Calculated properties

According to PBEsol, AuCd₂Zn₃ in R3̄m (+1% biaxial strain parallel to (0001)) has a volume of 17.0 Å³ per atom.